DFT results

CN|Ge2|CN at +3% strain with 14.5×10¹² holes per cm² was studied in LDA (charged gate), where its Stark-induced change in the band gap equals -10 meV.